Computed values

When a Ga atom (neighbours O at 1.85, 1.86, 1.86 and 1.89 Å; nearest metal In at 2.98 Å; 3.29 Å from the defect) at an O vacancy (charge +2; the missing O was bonded to 3 In and 1 Zn; nearest metals In at 1.8 Å, Zn at 2.2 Å, In at 2.4 Å, In at 2.6 Å and Zn at 3.3 Å) in a-InGaZnO$_{4}$ (cooling rate 270 K/ps) is calculated with HSE06 ΔSCF on r2SCAN geometries (remark: not checked against measurements; a learned potential made the glass; includes a lasting rearrangement of the glass; without the cell's charged background, about 0.2 eV higher per unit of positive charge), the Ga 2p XPS binding energy shift vs. the mean over Ga atoms in the defect-free film is 0.54 eV.